GGA-PBEsol predicts that Pd diffusion in bulk hcp Ru (remark: the same calculation in r2SCAN missed its lab check) has an Ea (diffusion, incl. any defect formation) of 5.29 eV.
r²SCAN predicts that diffusion of aluminum in bulk iridium (remark: this method missed its lab check) has an Ea (diffusion, incl. any defect formation) of 4.11 eV.